According to r2SCAN, GaVO₄ [Cmmm, no. 65] has a hole effective mass (harmonic mean over directions) of 1.778 m_0.
According to GLLB-SC, Ca₃P₂ [P3̄m1, no. 164] has a hole effective mass (harmonic mean over directions) of 0.560 m_0.
At the LDA level, Al₃B₅N₈ [Pmm2, no. 25] (remark: doubtful) shows a hole effective mass (harmonic mean over directions) of 1.235 m_0.
According to GLLB-SC, NaLi₃C₂O₆ [C2/m, no. 12] (at 4 GPa) (remark: doubtful) has a hole effective mass (harmonic mean over directions) of 2.697 m_0.
At the PBEsol level, GaIn3O6 [R3] (remark: doubtful) shows a hole effective mass (harmonic mean over directions) of 1.681 m_0.
At the mBJ level, MgTiO₃ [P4mm, no. 99] (remark: doubtful) shows a hole effective mass (harmonic mean over directions) of 1.918 m_0.
According to PBEsol, Ga₂Al₂SbPAs₂ [Ama2, no. 40] has a hole effective mass (harmonic mean over directions) of 0.170 m_0 and an energy relative to the ordered Fmm2 structure of 12.00 meV/atom.
According to PBEsol, thortveitite-type Y₂Si₂O₇ (+2.25% shear strain between [010] and [100]) (remark: doubtful) has a hole effective mass (harmonic mean over directions) of 2.618 m_0.
According to optB88-vdW, Cs2Cd2Cl3Br3 [Pmm2] (remark: doubtful) has a hole effective mass (harmonic mean over directions) of 0.884 m_0.
According to PW91, a sheet of MoWS₄ (remark: doubtful) has a hole effective mass (harmonic mean over directions) of 0.493 m_0.
At the r2SCAN level, ScPO₄ [I4̄, no. 82] (+2.4% biaxial strain in the (001) plane) (remark: doubtful) shows a hole effective mass (harmonic mean over directions) of 2.041 m_0.
At the LDA level, glaserite-type K3NaSe2O8 [P-3m1] (+3% uniaxial strain along [1-100]) (remark: doubtful) shows a hole effective mass (harmonic mean over directions) of 3.959 m_0.
At the PW91 level, K₂TaNbO₆ [R3m, no. 160] (+4.5% biaxial strain in the (0001) plane, other dimensions held) shows a hole effective mass (harmonic mean over directions) of 1.757 m_0, a strain energy per atom of 43.35 meV/atom and a ⟨σ∥⟩ (tension positive) of 10.03 GPa.
At the LDA level, Cs₂Al₂Br₃Cl₃ [Fmm2, no. 42] (on the lattice of Cs2Tl2Br3Cl3) (remark: doubtful: a control may not isolate what it is meant to, or may not be quite as described) shows a hole effective mass (harmonic mean over directions) of 1.042 m_0.
At the vdW-DF-C09 level, LiSbOS [R3m] shows a hole effective mass (harmonic mean over directions) of 0.707 m_0.
At the LDA level, Cd₃ZnS₄ [P3m1, no. 156] (+1.2% biaxial strain in the (0001) plane) shows a hole effective mass (harmonic mean over directions) of 0.328 m_0, a strain energy per atom of 1.935 meV/atom and a ⟨σ∥⟩ (tension positive) of 1.279 GPa.